Calculated properties

O_i near the a-HfO2/a-InGa3Zn2O8 interface, charge-dependent bonding (+2: 1 Hf + 2 O, -2: 4 Hf), 3.1 Å within a-HfO2 from interface 1 by hybrid DFT (HSE06) (remark: one site in one model; the defect moves or rebonds away from this site; its depth differs with its charge; this method missed its lab check) -> ε(+2/+1) − E_VBM, a-InGa3Zn2O8 1.52 eV, E_CBM(a-InGa3Zn2O8) − ε(+2/+1) 1.34 eV, ε(+2/+1) − E_VBM, a-HfO2 1.00 eV, E_CBM(a-HfO2) − ε(+2/+1) 4.55 eV